Compound, Symmetry, Case, Method, Result
NiTi₃, Pm3̄n, "Zn_{Ni} center, 1 out of 8", r2SCAN+rVV10, density of states within about 0.4 eV of the Fermi level 1.187 states/eV per atom
Bi2O2Se, C2/c, "(100) surface, 12.4 Å film", vdW-DF2, electron affinity 3.05 eV